Calculations on scission of the In-O linkage in In(OH)$_2$(H$_2$O)-OZn(OH)(H$_2$O)$_2$, a cluster model for an oxide containing In, Ga, Zn or Sn such as IGZO or ITO, by H$_3$PO$_4$ in water (microsolvated by 3 extra waters, 1 mol/L etchant, metal binds the entering ligand first) with LC-ωPBE-D3(BJ)/SMD//B3LYP-D4 (remark: this method missed its lab check; the change with temperature is unreliable; the metal has fewer neighbors than in many solids, so may react far more easily than its film; the metal may hold too few waters; ωB97M-V's barriers on metals are below measured ones; forms with a further bridge, which can be much lower, were left out) yield a decadic logarithm of the Eyring–Polanyi rate per bond in s⁻¹ at 80 °C with etchant at 1 mol dm⁻³ of 8.1 and a decadic logarithm of the Eyring–Polanyi rate per bond in s⁻¹ at 160 °C with etchant at 1 mol dm⁻³ of 9.0. Calculations on Li and B co-doped wurtzite ZnO (8.33% and 8.33% of cation sites, respectively) (no applied stress, one quasirandom Zn$_{40}$Li$_4$B$_4$O$_{48}$ supercell, single-domain homogeneous reversal by way of the h-BN-type structure) with DFT-PBEsol (remark: not checked against measurements) yield an energy barrier for polarization reversal of 159.8 meV per formula unit, a ΔE(reversed − initial), same dopant site occupancy of -1.5 meV per formula unit and a spontaneous polarisation along c, taken as half the switched charge of 89.4 μC cm⁻². Calculations on tin-doped Hf$_{0.5}$Zr$_{0.5}$O$_2$ in the polar Pca2_1 phase, Sn on 6.25% of cation sites (-2% biaxial strain relative to the polar phase's (111) plane, lowest-energy orientation for this phase, one Hf$_{15}$Zr$_{15}$Sn$_2$O$_{64}$ SQS cell) with r2SCAN+rVV10 yield an effective coordination number around O of 3.4 and a mean O bond length of 2.123 angstrom. With PBE0-D3(BJ)//ωB97X-D3(BJ), we obtain for the gas-phase protolysis SiCl(CH3)3 + CH3C(O)OH → Si(CH3)3(OC(CH3)(O)) + HCl an enthalpy of reaction at 298 K of 12.8 kJ/mol. With TASK, we obtain for an N dangling bond (backed by two Ga and one Al) with Se in place of the N near the interface of Al2O3 on Al0.25Ga0.75N(0001) (depth 1.3 Å in the Al$_{0.25}$Ga$_{0.75}$N, N-polar (000$\bar{1}$) face against Al$_2$O$_3$, interface 2) (remark: one site in one model; shallow levels aren't counted) a charge state stable throughout the band gap of Al$_{0.25}$Ga$_{0.75}$N of 0.00 e. With DFT-r2SCAN, we obtain for ZnSe (F-43m) at a substitutional Cu doping level of 6.9×10²⁰ cm⁻³ (Zn-site dopant fraction x = 3.12%) (regularly spaced neutral dopants, constrained to the pristine r2SCAN cell, no SO coupling) (remark: not checked against measurements; its carriers are neither clearly free nor bound) a doping-induced conduction band edge shift (aligned at the host cores) of 0.042 eV, a band-unfolding weight of the CBM state of 100 %, a fraction of the conduction band edge state on copper of 0.9 % and an exchange splitting of the conduction band minimum (minority minus majority spin) of 0.004 eV. Calculations on a C atom (in C2H6ClSi; bonded to 3 H and Si; one of 2 alike) of reacted SiMe2Cl2 (split into C2H6ClSi (on O and Zr) and Cl (on Zr)) on bare ($\bar{1}$11) surface of monoclinic ZrO$_2$ (θ = 0.75 nm⁻²) with HSE06 ΔSCF on r2SCAN+rVV10 geometries (remark: its lab check passed, but had no case like this; other products may be lower) yield a C 1s binding energy (referenced to the vacuum level of the adsorbate-free surface, calibrated to one measured line) of 289.65 eV. Calculations on a single Ir adatom at a B-type step on Ir(111) with In in every other edge site with DFT-PBEsol (remark: the same calculation in r2SCAN+rVV10 missed its lab check on barriers; the adatom is metastable, as it's lower once it enters or rearranges the surface; it may sink or react before it hops; the added element's arrangement is assumed) yield a step-descent barrier by exchange, from the upper step edge of 0.411 eV and an E$_{ES}$ (exchange), descent saddle relative to terrace saddle of -0.120 eV. With DFT-HSE06, we obtain for Be substituting for Al neighboring a N-site vacancy in w-aluminum nitride (charge +1, spin 1/2, about Cs symmetry, nucleus: N with 4 Al at 1.85 to 1.91 Å, 1.85 Å from the atom with the most spin, mean of 2 alike) an isotropic hyperfine parameter A$_{iso}$ of ¹⁴N of 5.68 MHz, an axial part b of the ¹⁴N hyperfine interaction (A∥ = a$_{iso}$ + 2b) of 1.47 MHz, a ¹⁴N nuclear quadrupole coupling constant of 0.49 MHz, an asymmetry of the EFG tensor of 0.24, a Voronoi spin population of the atom of 0.027 electrons and a PAW-sphere s spin population of the atom of 0.002 electrons. Calculations on an In atom (neighbours O at 2.12, 2.12, 2.15, 2.15, 2.20 and 2.30 Å; nearest metal Zn at 3.02 Å; 2.78 Å from the defect) at interstitial H (charge +1; as a hydroxyl; nearest metals In at 2.5 Å, Zn at 2.6 Å, In at 2.6 Å, Zn at 2.7 Å and Zn at 2.8 Å) in amorphous In-Ga-Zn oxide (In:Ga:Zn = 2:1:3) with DFT-r2SCAN (remark: such values missed their lab check, which had only other elements; a learned potential made the glass) yield a ¹¹⁵In C_Q of -105 MHz and an asymmetry η$_Q$ of the quadrupole coupling tensor of 0.71. Calculations on one fluorine atom introduced into the amorphous Ta$_2$N structure (mean across supercells, quantum tunneling not included) with r2SCAN + harmonic transition-state theory (remark: not checked against measurements; a cell of the glass isn't fully settled; the settled glass's own saddles weren't calculated, which makes the barrier unsure; a most stable site has a host atom moved to another place, and a lower one may have been missed; a site's energy may be too low, if the glass itself settled; for H in metallic glasses such barriers are mostly above the measured ones; a learned potential made the glass; may be off by several orders of magnitude) yield a log10 of the diffusion coefficient in m²/s at 25 °C of -55.2, a log10 of the diffusion coefficient in m²/s at 100 °C of -45.5 and a log10 of the diffusion coefficient in m²/s at 400 °C of -28.3. Calculations on an O atom (bonded to 2 In and 2 Zn; 2.86 Å from the defect) at an O vacancy holding two H (charge 0; as two H on metals; the missing O was bonded to 2 In and 2 Zn; nearest metals In at 2.1 Å, Zn at 2.2 Å, Zn at 2.4 Å, In at 2.8 Å and Zn at 3.0 Å) in amorphous In-Zn-O with In:Zn = 1:2 with LAK on r2SCAN geometries (remark: such values missed their lab check; a learned potential made the glass; includes a lasting rearrangement of the glass; the sign means little, as η is near 1) yield a ¹⁷O quadrupolar coupling constant C_Q of 1.87 MHz.